Calculated properties

Compound	Symmetry	System	Method	Result
Ba2 Ca1 In2 P4	C2/m, no. 12	300 K	r2SCAN+rVV10	lattice thermal conductivity κ_L in the a direction 1.8 W/m·K; lattice thermal conductivity along the b axis 3.4 W/m·K; c-axis lattice thermal conductivity 1.7 W/m·K
Al2 Bi1 Ga1 S6	C2/c, no. 15	300 K	r2SCAN+rVV10	lattice component of thermal conductivity (κ_l) 1.2 W/m·K; κ_L (isotopically pure) 1.2 W/m·K; phonon thermal conductivity for a grain size of 100 nm 1.0 W/m·K; phononic thermal diffusivity 0.83 mm²/s; constant-volume heat capacity 1.49 MJ/(m³ K); heat-capacity-weighted anharmonic phonon linewidth as a percentage of frequency 2.5
Al1 Mo1 O7 V1	Pnma, no. 62	300 K	r2SCAN meta-GGA	lattice thermal conductivity κ_L in the a direction 1.7 W/m·K; lattice thermal conductivity along the b axis 5.4 W/m·K; c-axis lattice thermal conductivity 1.6 W/m·K
O5 Re1 Sm2	P4/n, no. 85	600 K	r2SCAN meta-GGA	lattice component of thermal conductivity (κ_l) 2.3 W/m·K; κ_L (isotopically pure) 2.3 W/m·K; phonon thermal conductivity for a grain size of 100 nm 1.9 W/m·K; phononic thermal diffusivity 0.79 mm²/s; constant-volume heat capacity 2.89 MJ/(m³ K); heat-capacity-weighted anharmonic phonon linewidth as a percentage of frequency 4.8
Sr5Se4S	I4/mmm	at 300 K	r2SCAN+rVV10	lattice component of thermal conductivity (κ_l) 10 W/m·K; κ_L (isotopically pure) 11 W/m·K; phonon thermal conductivity for a grain size of 100 nm 6.4 W/m·K; phononic thermal diffusivity 7.6 mm²/s; constant-volume heat capacity 1.34 MJ/(m³ K); heat-capacity-weighted anharmonic phonon linewidth as a percentage of frequency 0.91
α-magnesium sulfate	-	300 K	r2SCAN meta-GGA	lattice component of thermal conductivity (κ_l) 9.2 W/m·K; κ_L (isotopically pure) 9.3 W/m·K; phonon thermal conductivity for a grain size of 100 nm 7.0 W/m·K; phononic thermal diffusivity 3.9 mm²/s; constant-volume heat capacity 2.37 MJ/(m³ K); heat-capacity-weighted anharmonic phonon linewidth as a percentage of frequency 1.5
GaRuF6	R-3	at 600 K	r2SCAN meta-GGA	lattice thermal conductivity κ_L in the a direction 5.5 W/m·K; lattice thermal conductivity along the b axis 5.5 W/m·K; c-axis lattice thermal conductivity 7.7 W/m·K
Cs1 Hf1 Na1 O3	Cmcm, no. 63	600 K	r2SCAN meta-GGA	lattice component of thermal conductivity (κ_l) 2.0 W/m·K; κ_L (isotopically pure) 2.0 W/m·K; phonon thermal conductivity for a grain size of 100 nm 1.8 W/m·K; phononic thermal diffusivity 0.90 mm²/s; constant-volume heat capacity 2.27 MJ/(m³ K); heat-capacity-weighted anharmonic phonon linewidth as a percentage of frequency 5.2
Bi1 Mg3 Sb1	P3m1, no. 156	300 K	r2SCAN+rVV10	lattice thermal conductivity κ_L in the a direction 1.3 W/m·K; lattice thermal conductivity along the b axis 1.3 W/m·K; c-axis lattice thermal conductivity 1.3 W/m·K
olivine-type Mn2SiS4	Pnma	at 300 K	r2SCAN meta-GGA	lattice thermal conductivity κ_L in the a direction 1.7 W/m·K; lattice thermal conductivity along the b axis 2.4 W/m·K; c-axis lattice thermal conductivity 3.4 W/m·K
Ca2 O3 V1	P-3m1, no. 164	300 K	r2SCAN+U	lattice component of thermal conductivity (κ_l) 26 W/m·K; κ_L (isotopically pure) 27 W/m·K; phonon thermal conductivity for a grain size of 100 nm 16 W/m·K; phononic thermal diffusivity 9.4 mm²/s; constant-volume heat capacity 2.76 MJ/(m³ K); heat-capacity-weighted anharmonic phonon linewidth as a percentage of frequency 0.84
CoSiF6	R-3	at 600 K	r2SCAN+U	lattice thermal conductivity κ_L in the a direction 2.7 W/m·K; lattice thermal conductivity along the b axis 2.7 W/m·K; c-axis lattice thermal conductivity 3.5 W/m·K